DFT results

- Mg5ZnO6 (space group Cmmm), +0.5% biaxial strain in the (001) plane: PET-OMat-S (machine-learned potential) volume 9.8 Å³/atom
- AuGaS₂ (space group P3m1, No. 156): MACE-MPA-0 (machine-learned potential) volume 22.5 Å³/atom